DFT results

At the r2SCAN ΔSCF on r2SCAN+rVV10 geometries level, an N atom (bonded to 2 C and Mo, and to Al of the surface) of intact adsorbed Mo(NtBu)2(NMe2)2 on amorphous Al2O3 with 7.2 OH per nm² (coverage 0.45 per nm²) (remark: its lab check passed, but had no case like this; one small patch, and a learned potential made the glass; the surface is metastable, as it has a lower form; at best metastable, as a reacted form is lower; a bond of the surface opens) shows a N 1s binding energy (referenced to the vacuum level of the adsorbate-free surface, calibrated to one measured line) of 403.99 eV.

According to r2SCAN ΔSCF on r2SCAN+rVV10 geometries, a surface N atom (bonded to H and 3 Ti, and to Zr of the adsorbate; 0.1 Å above the adsorbate-free surface's top heavy atom; one of 2 alike) beside the adsorbed product of the step N-H* + ZrCl4 → N-ZrCl3* + HCl on (111)-oriented TiN with one NH on every N site of the next growth layer (coverage 1.08 per nm²) (remark: its lab check passed, but had no case like this; an idealized termination; the product may have lower forms) has an EB(N 1s) (EF = 0, calibrated to one experimental line) of 397.02 eV, a ΔBE(N 1s) vs. the substrate peak of -0.20 eV, a N 1s core-level shift excluding final-state screening, relative to the same line of the substrate of -0.72 eV and a ΔBE_final(N 1s) vs. substrate peak of 0.52 eV.